First-principles data

DFT (r2SCAN) predicts that RuPd₇Pt₄ (P3̄m1) has a formation energy of 0.00 eV/atom.

DFT (r2SCAN) gives Ca₃Cu₄Sb₄ (P3̄m1) a states at Fermi level with spin-orbit coupling of 0.31 per eV per atom.

DFT (r2SCAN) predicts that Y3Mg3PdCuGa (P-6) has a width of hyperbolic range of 0.00 eV and a mean interband ε2 from 800 to 2500 nm of 36.

hybrid DFT (HSE06) predicts that Nb₃VTe₈ (P6̄m2) has a calculated band gap of 0.00 eV.

r²SCAN+rVV10 predicts that Cs₃Bi₂Br₆Cl₃ (P3̄m1) has a formation energy of -1.55 eV/atom.

DFT (r2SCAN) gives LaMg₁₁ (I4₁/amd) a mean Bader basin volume (La) of 31.2 Å³ and a mean Bader basin volume (Mg) of 20.9 Å³.

r²SCAN+U predicts that Cu3MgCo4O12 (Im-3) has a site moments (Co) of 0.04 μB.

DFT (r2SCAN) predicts that Sc₆NiSn₂ (P6̄2m) has a states at the Fermi level per eV per atom of its element (Sc 3d) of 0.78, a states at the Fermi level per eV per atom of its element (Ni 3d) of 0.21, a states at the Fermi level per eV per atom of its element (Sn 5s) of 0.009 and a states at the Fermi level per eV per atom of its element (Sn 5p) of 0.21.